the gas-phase reaction Nb(NtBu)(OEt)3 → Nb(NtBu)(OEt)2 + OEt by PBE0-D3(BJ) => Nb-O distance to the leaving ligand in the reactant 1.902 Å, total Wiberg-Mayer bond order to the leaving ligand 0.90, relaxed force constant of the bond that breaks 357 N/m, Bader charge on the leaving ligand in the reactant -0.60 e, electronic dissociation energy to unrelaxed fragments 469 kJ/mol
the gas-phase reaction NbF5(OH2) → NbF5 + H2O by PBE0-D3(BJ) => Nb-O distance to the leaving ligand in the reactant 2.292 Å, total Wiberg-Mayer bond order to the leaving ligand 0.27, relaxed force constant of the bond that breaks 83 N/m, Bader charge on the leaving ligand in the reactant 0.08 e, electronic dissociation energy to unrelaxed fragments 106 kJ/mol